DFT results

Crystal, Space group, Functional, Result, experiment
InAlSb2, P-4m2, r²SCAN, thermal expansion contribution to the band gap temperature coefficient at room temperature -0.04 meV/K; band gap shift due to zero-point lattice expansion -9 meV; thermal expansion (TE) correction to the static-lattice bandgap at room temperature -16 meV, -
ordered Hf0.75Zr0.25O2, No. 1, r²SCAN, fixed-lattice el-ph contribution to dE_g/dT at room temperature -0.66 meV/K; band gap ZPR at fixed lattice parameters -510 meV; fixed-lattice el-ph ΔE_g(300 K) including ZPR -611 meV, -
ordered In0.75Al0.25Sb, No. 215, r²SCAN, thermal expansion contribution to the band gap temperature coefficient at room temperature -0.11 meV/K; band gap shift due to zero-point lattice expansion -21 meV; thermal expansion (TE) correction to the static-lattice bandgap at room temperature -39 meV, -
6H-ZnS, P63mc, r²SCAN, fixed-lattice el-ph contribution to dE_g/dT at room temperature -0.41 meV/K; band gap ZPR at fixed lattice parameters -105 meV; fixed-lattice el-ph ΔE_g(300 K) including ZPR -190 meV, -
wurtzite AlN, P63mc, r²SCAN, dE_g/dT at room temperature -0.54 meV/K; zero-point renormalisation (ZPR) of E_g -473 meV; band gap renormalization at room temperature -548 meV; ΔE_g (0 K → 300 K) -75 meV; mean optical dielectric constant 4.20, electronic permittivity 4.6
ordered Hg0.125Cd0.875Te, No. 216, r²SCAN, fixed-lattice el-ph contribution to dE_g/dT at room temperature -0.17 meV/K; band gap ZPR at fixed lattice parameters -34 meV; fixed-lattice el-ph ΔE_g(300 K) including ZPR -75 meV, -
AgCuCdSiS4, No. 82, r²SCAN, fixed-lattice el-ph contribution to dE_g/dT at room temperature -0.22 meV/K; band gap ZPR at fixed lattice parameters -79 meV; fixed-lattice el-ph ΔE_g(300 K) including ZPR -117 meV, -
CaGeO3 wollastonite, P-1, r²SCAN, thermal expansion contribution to the band gap temperature coefficient at room temperature -0.05 meV/K; band gap shift due to zero-point lattice expansion -23 meV; thermal expansion (TE) correction to the static-lattice bandgap at room temperature -29 meV, -
BaAuSeF, No. 67, r²SCAN, fixed-lattice el-ph contribution to dE_g/dT at room temperature -0.30 meV/K; band gap ZPR at fixed lattice parameters -106 meV; fixed-lattice el-ph ΔE_g(300 K) including ZPR -167 meV, -
alpha-Li2O, -, r²SCAN, fixed-lattice el-ph contribution to dE_g/dT at room temperature -0.29 meV/K; band gap ZPR at fixed lattice parameters -577 meV; fixed-lattice el-ph ΔE_g(300 K) including ZPR -604 meV, -
AgMg2InTe4, No. 121, r²SCAN, fixed-lattice el-ph contribution to dE_g/dT at room temperature -0.51 meV/K; band gap ZPR at fixed lattice parameters -56 meV; fixed-lattice el-ph ΔE_g(300 K) including ZPR -179 meV, -
ZnAl2O4 spinel, No. 227, r²SCAN, dE_g/dT at room temperature -0.52 meV/K; zero-point renormalisation (ZPR) of E_g -576 meV; band gap renormalization at room temperature -644 meV; ΔE_g (0 K → 300 K) -68 meV; mean optical dielectric constant 3.20, -
BaSi(PO4)2, No. 12, r²SCAN, thermal expansion contribution to the band gap temperature coefficient at room temperature -0.25 meV/K; band gap shift due to zero-point lattice expansion -50 meV; thermal expansion (TE) correction to the static-lattice bandgap at room temperature -100 meV, -
Ca2SeS, R-3m, r²SCAN, dE_g/dT at room temperature -0.24 meV/K; zero-point renormalisation (ZPR) of E_g -119 meV; band gap renormalization at room temperature -155 meV; ΔE_g (0 K → 300 K) -36 meV; mean optical dielectric constant 4.80, -
ordered Ge0.125Si0.875, No. 215, r²SCAN, fixed-lattice el-ph contribution to dE_g/dT at room temperature -0.22 meV/K; band gap ZPR at fixed lattice parameters -57 meV; fixed-lattice el-ph ΔE_g(300 K) including ZPR -95 meV, -
1T-HfS2, No. 164, r²SCAN, fixed-lattice el-ph contribution to dE_g/dT at room temperature -0.21 meV/K; band gap ZPR at fixed lattice parameters -118 meV; fixed-lattice el-ph ΔE_g(300 K) including ZPR -146 meV, -
AlSb, F-43m, r²SCAN, fixed-lattice el-ph contribution to dE_g/dT at room temperature -0.37 meV/K; band gap ZPR at fixed lattice parameters -54 meV; fixed-lattice el-ph ΔE_g(300 K) including ZPR -133 meV, -
Ba3(BO3)As, No. 194, r²SCAN, dE_g/dT at room temperature -0.29 meV/K; zero-point renormalisation (ZPR) of E_g -168 meV; band gap renormalization at room temperature -209 meV; ΔE_g (0 K → 300 K) -41 meV; mean optical dielectric constant 4.80, -
chalcopyrite InGaP2, I-42d, r²SCAN, dE_g/dT at room temperature -0.38 meV/K; zero-point renormalisation (ZPR) of E_g -86 meV; band gap renormalization at room temperature -156 meV; ΔE_g (0 K → 300 K) -70 meV; mean optical dielectric constant 9.60, -
stannite CuZn2InS4, I-42m, r²SCAN, thermal expansion contribution to the band gap temperature coefficient at room temperature -0.10 meV/K; band gap shift due to zero-point lattice expansion -25 meV; thermal expansion (TE) correction to the static-lattice bandgap at room temperature -41 meV, -
chalcopyrite CuInS2, No. 122, r²SCAN, dE_g/dT at room temperature -0.13 meV/K; zero-point renormalisation (ZPR) of E_g -57 meV; band gap renormalization at room temperature -75 meV; ΔE_g (0 K → 300 K) -18 meV; mean optical dielectric constant 9.20, "electronic permittivity 6.3 (chalcopyrite, from refractive index squared)"
orthorhombic FeSi2, -, r²SCAN, fixed-lattice el-ph contribution to dE_g/dT at room temperature -0.30 meV/K; band gap ZPR at fixed lattice parameters -105 meV; fixed-lattice el-ph ΔE_g(300 K) including ZPR -153 meV, -
wurtzite ZnO, No. 186, r²SCAN, dE_g/dT at room temperature -0.40 meV/K; zero-point renormalisation (ZPR) of E_g -228 meV; band gap renormalization at room temperature -300 meV; ΔE_g (0 K → 300 K) -72 meV; mean optical dielectric constant 4.40, electronic permittivity 3.75 (wurtzite)
Cs2PdI2Cl4, No. 139, r²SCAN, fixed-lattice el-ph contribution to dE_g/dT at room temperature -0.64 meV/K; band gap ZPR at fixed lattice parameters -96 meV; fixed-lattice el-ph ΔE_g(300 K) including ZPR -251 meV, -